Calculated properties

## β-Si<sub>3</sub>N<sub>4</sub>(0001) with 6.0 NH<sub>2</sub>/nm² and 6.0 NH/nm², band of the N-H stretch of weakly hydrogen-bonded NH bonded to two Si (one mode per cell) at the reacting site after the step N-H* + Si(nPr)Cl3 → N-Si(nPr)Cl2* + HCl, 1.5 nm² cell
PBEsol results
remark: such values missed their lab check in r2SCAN+rVV10; the product may have lower forms
harmonic wavenumber: 3305 cm⁻¹

## bare Ru(0001), reaction Cl* + SiMe3* → SiMe3Cl (ligand's removal by a reducing agent's fragment; following SiMe3Cl → SiMe3* + Cl*; the grafted Si is bonded to three Ru of the surface), 1.01 nm² cell
r²SCAN+rVV10 results
net Bader charge of the reacting Si atom at the saddle point: 2.74 e
net Bader charge of the reacting Cl atom at the saddle point: -0.67 e

## AlN(0001) slab with a mixed top termination of 75% Al–NH<sub>2</sub> and 25% Al–NH<sub>3</sub>, O atom (in C2H3O2, which has no bond to the surface; bonded to C; accepting 2 H bonds from N; one of 2 alike) of reacted acetic acid (split into C2H3O2 (with no bond to the surface) and H (on N)), coverage 1.00 per nm²
HSE06 ΔSCF on r²SCAN+rVV10 geometries results
remark: its lab check passed, but had no case like this; the slab has an unscreened polarization field; the slab's own field lowers the top's lines by roughly 0.55 eV against the substrate's; other products may be lower
binding energy E<sub>b</sub> of the oxygen 1s level with respect to the vacuum level of the surface without adsorbates (calibrated to one measured line): 534.49 eV

## monoclinic zirconium oxide, defect pair of the oxygen vacancy and silicon substituting for zirconium, in its lowest form at each charge
HSE06 results
remark: not checked against measurements
acceptor ionization energy (0/-): 4.54 eV
shift per unit pressure of the (0/-1) defect level measured from the valence band edge, E<sub>T</sub> − E<sub>V</sub>: 1 meV/GPa
pressure coefficient of E<sub>C</sub> − ε(0/-1): -5 meV/GPa

## gas-phase dissociative ionization e⁻ + Te(SiMe3) → Te⁺ + SiMe3 + 2 e⁻
B2GP-PLYP-D3(BJ)//ωB97X-D3(BJ) results
remark: not checked against measurements
thermodynamic threshold energy at 0 K: 11.81 eV

## isolated neutral Cl–Ba atom pair, lowest electronic state found, spin-unrestricted
scalar-relativistic CCSD(T) results
remark: unlike r2SCAN's
net number of unpaired electrons at 1.3 Å: 1

## InGaZnO<sub>4</sub> (amorphous, low density, 5.24 g/cm³), Zn atom (with a share of the trapped electrons; neighbours O at 1.92, 1.93 and 2.37 Å; nearest metal Ga at 2.41 Å; 1.9 Å from the defect) at an O vacancy (charge 0; the missing O was bonded to 2 Ga and 1 Zn; nearest metals Ga at 1.7 Å, Ga at 1.8 Å, Zn at 1.9 Å, Zn at 2.9 Å and Zn at 3.6 Å)
r2SCAN results
remark: a learned potential made the glass
s-electron gain inside the atomic sphere vs. the same atom with no defect: 0.06

## reaction Co(acac)3(g) + 2 SiH3Cl(g) → CoSi2(s) + 2 CH3CCH(g) + 3 CH2CO(g) + 3 CO(g) + 11/2 H2(g) + 2 HCl(g), acac: acetylacetonate
ωB97M-V with measured sublimation enthalpies and rev-vdW-DF2's formation energy of the solid results
remark: this method missed its lab check
ΔH<sub>rxn</sub>(298 K): 10.65 eV

## O vacancy with added H near the amorphous Al<sub>2</sub>O<sub>3</sub>/amorphous InGa<sub>3</sub>Zn<sub>2</sub>O<sub>8</sub> interface, 1.1 Å into the amorphous InGa3Zn2O8 from interface 1
r2SCAN results
remark: one site in one model; the passivant doesn't stay bonded at the defect; this method missed its lab check
d(O-H), q = +3: 1.019 Å
harmonic-approximation O-H stretch wavenumber ν̃ at q = +3: 2667 cm⁻¹
anharmonic O–H stretch-mode frequency at charge state +3: 2145 cm⁻¹
harmonic O-D stretch wavenumber at charge state +3: 1942 cm⁻¹
anharmonic O-D stretching frequency, charge state +3: 1667 cm⁻¹

## monoclinic (P21/c) ZrO<sub>2</sub> with La on 3.12% of cation sites and Cl on 1.56% of anion sites, stress-free, one quasi-random Zr31LaO63Cl cell
r2SCAN results
remark: not checked against measurements
direction-averaged optical permittivity: 4.89

## 180° domain wall on the (31-40) plane in wurtzite SiC, an IDB* with a kink every 3½ cells, whose step moves those kinks
r²SCAN+rVV10 results
remark: this method missed its lab check
expansion across the domain wall: 3 pm

## reaction H2* → 2 H* on Al-terminated RuAl(100) precovered with 14.9 F per nm², 1.07 nm² cell
RPBE//rev-vdW-DF2 results
remark: the surface itself rearranges
intrinsic activation energy of the surface step, from the adsorbed reactant: 2.00 eV
reverse activation barrier from the separately adsorbed products: 2.42 eV
apparent activation energy relative to the gas-phase reactant: 2.00 eV
coverage-induced shift of the transition-state energy from its clean-surface value, both relative to the gas phase: 1.02 eV